optB88-vdW on rev-vdW-DF2 geometries gives an ordered monolayer of the alkene C14H28 (C-H* + R-CH=CH2 → C-CH2CH2R*, R = dodecyl) on diamond(111) fully terminated by H, one H per top-layer C atom (remark: not checked against measurements; a small difference, which magnifies errors) a reaction energy per added molecule (on going from 3.65 to 4.56 per nm², negative if favourable) of -2.2 eV and a reaction energy per added molecule (on going from 4.56 to 5.21 per nm², negative if favourable) of -1.5 eV.
DFT-r2SCAN gives O interstitial near the amorphous La2O3/amorphous SiO2 interface (3.3 Å into the amorphous La2O3 from interface 1, bonded to 3 La + 1 O at charge 0, bonded to 4 La at charge -2) (remark: one site in one model; the defect moves or rebonds away from this site; not converged with the cell's size; the same calculation in HSE06 missed its lab check) a transition level above valence band of amorphous La2O3 (0/-2) of 0.94 eV.
rev-vdW-DF2 gives the band of the symmetric N-H stretch of NH2 bonded to two Mo (2 modes per cell) at the reacting site after the step N2H4 → NH2* + NH2* (N2H4 dissociates at its N-N bond) on bare Mo(110) (1.1 nm² cell) (remark: not checked against measurements; the product may have lower forms) an infrared intensity (per cell, field normal to the surface) of 0.1 km/mol.
RPBE gives diffusion of the pair of substitutional Ti and a vacancy on Si sites in bulk tetragonal MoSi2 (remark: the same calculation in r2SCAN missed its lab check) a migration barrier of 1.05 eV.
DFT-HSE06 predicts that Co on Si's site near the interface of pseudomorphic Si0.75Ge0.25 on Si(001) (2.1 Å into the Si0.75Ge0.25 from interface 1, at a site bonded to 4 Si) (remark: one site in one model) has a vertical level above valence band of Si0.75Ge0.25 (charge 0 to -1) of 0.43 eV, a relaxation energy after the vertical transition (charge 0 to -1) of 0.12 eV, a vertical level above valence band of Si0.75Ge0.25 (charge -1 to 0) of 0.19 eV, a relaxation energy after the vertical transition (charge -1 to 0) of 0.12 eV and a mass-weighted displacement ΔQ between the charge states (0/-1) of 1.9 amu^½ Å.
DFT-r2SCAN gives cleavage fracture on a (111) plane decorated with Ge_Ir substitutional defects in Ir (Fm-3m) (3.91 Ge per nm² or 1 per 4 primitive cells of the plane, neutral cell, cut between atomic planes 2.22 Å apart) (remark: not checked against measurements) a change in the rigid work of separation per Ge atom (from the pure crystal's) of -0.98 eV, a peak traction (in rigid separation) of 36.6 GPa and a relative change in the peak traction (from the pure crystal's) of -13.8 %.
DD-r2SCAN + one-dimensional multiphonon theory with HSE06 coupling predicts that a Sn vacancy in cassiterite (SnO2) (net spin 1 μB at charge -1 and 2 μB at charge -2, in a metastable form at charge -1) (remark: may be a broken-symmetry spin state; one charge is never the lowest (negative U); the carrier changes its orbital on the way; from an extrapolated curve; other routes probably dominate; such values missed their lab check badly, and real capture can be far faster) has a direct multiphonon capture cross-section at 300 K (hole capture at charge -2) of 1e-17 cm².
r2SCAN with HSE06 band edges gives a Ba-on-Ge substitution in argutite (GeO2) (in the growth that favours it most, with chemical potentials relative to the elements of -6.43 eV for Ba and -3.25 eV for Ge) (remark: not checked against measurements) a formation energy with Fermi level at valence band top (charge 0) of 11.06 eV, a formation energy with Fermi level at valence band top (charge -1) of 12.60 eV, a formation energy with Fermi level at valence band top (charge -2) of 14.97 eV and a formation energy with Fermi level in mid gap of 10.73 eV.
r2SCAN+rVV10 on rev-vdW-DF2 geometries predicts that an ordered monolayer of the phosphonic acid C18H39O3P (R-PO(OH)2 → RPO3H* + ½ H2, R = octadecyl) on pristine (111) facet of Pd (4.36 molecules per nm², 2 per cell) (remark: this kind of calculation missed its lab check; r2SCAN+rVV10's magnetism here may be an artefact; such changes were mostly too negative; without spin, though the layer may be magnetic) has a change in work function on coating of -1.44 eV.
PBEsol on rescaled r2SCAN geometries gives a free-standing [110] NW (diameter 0.77 nm) of Al3Os2 (I4/mmm) (15 atoms per repeat, as Al9Os6) (remark: this method missed its lab check on elements' work functions) a work function of 4.44 eV.
r2SCAN ΔSCF on r2SCAN+rVV10 geometries predicts that a surface Hf atom (bonded to 6 O, and to O of the adsorbate; 3.3 Å below the adsorbate-free surface's top heavy atom; one of 2 alike) beside intact adsorbed Ti(OMe)4 on am-HfO2 with a surface OH concentration of 6.7 per nm² (coverage 0.84 per nm²) (remark: its lab check passed, but had no case like this; one small patch, and a learned potential made the glass; a bond of the surface opens; less sure for a transition metal in a compound) has a core-level Hf 4f7/2 binding-energy shift (relative to the substrate's own line) of -0.02 eV, an initial-state part of the Hf 4f7/2 shift (relative to the substrate's own line) of -0.04 eV and a final-state (screening) part of the Hf 4f7/2 shift (relative to the substrate's own line) of 0.02 eV.
r2SCAN+rVV10 predicts that SF6 adsorbate on a fluorinated anatase TiO2(101) slab with 5.2 nm⁻² terminal F and 5.2 nm⁻² bridging F (coverage 0.86 per nm², intact) has a shortest nonbonded distance from adsorbate F to surface Ti of 3.58 Å and a largest change in S-F bond length on adsorption of 0.009 Å.